Computed values

With r2SCANh, we obtain for CuZnGaSe$_{3}$ (#8) a calculated smallest direct gap of 0.322 eV.